melt-quenched amorphous InGaZnO$_4$ (quench rate 3 K/ps), O atom (neighbours Ga at 1.94 Å (which has 5 O), Ga at 1.99 Å (5 O), Zn at 2.06 Å (4 O), In at 2.22 Å (6 O); H at 2.24 Å; 2.24 Å from the defect) at interstitial H (charge 0; as H on metal; nearest metals In at 2.0 Å, Ga at 2.1 Å, Ga at 2.7 Å, Ga at 2.7 Å and In at 2.8 Å) | HSE06 on r2SCAN geometries (remark: a learned potential made the glass; the structure isn't a minimum in HSE06; this form is never the stable one in HSE06) | s-projected atomic spin population (PAW sphere) 0.002 electrons | spin-up minus spin-down p occupancy of the atom's PAW sphere 0.069 electrons